Simulation summary

| formula | space group | case | functional | remark | defect formation enthalpy ΔHf [eV] |
|---|---|---|---|---|---|
| Pt2NbSi3 | #26 | neutral Pt-site vacancy (10-fold site), 24-atom cell, from the pure elements | PET-OMat-S (machine-learned potential) | - | 2.25 |
| gamma-aluminum hydride | - | neutral Al-site vacancy (site 1 of 2), 48-atom cell, H-rich | PBEsol | doubtful: it includes the strain energy of another functional's geometry | 3.81 |